Simulation summary

Compound  Symmetry  Method  Result
PdPt$_{3}$Zn  P2$_{1}$/m  r2SCAN meta-GGA  average Pd Bader charge 0.01 e; average Pt Bader charge -0.23 e; average Zn Bader charge 0.68 e
Y3Ag4Si4  Immm  r2SCAN meta-GGA  average Y Bader charge 1.75 e; average Ag Bader charge -0.72 e; average Si Bader charge -0.59 e
Hf4PdAg  P4/mmm  r2SCAN meta-GGA  bare Drude plasma energy 3.69 eV; lowest bare plasma energy over all polarisations 2.81 eV; lowest plasmon energy ħω_pl 13.26 eV; solar absorptance at zero transmittance 43 %; daylight transmittance of a 10 nm film 18 %; hyperbolic bandwidth 0.00 eV
Ba2GaAsTe5  Pnma  r2SCAN+rVV10  energy above the convex hull 0.0 meV per atom; cohesive energy 3.65 eV per atom; ρ$_{calc}$ 5.59 g/cc; ΔH$_{f}$ (incl. SOC) -1.083 eV per atom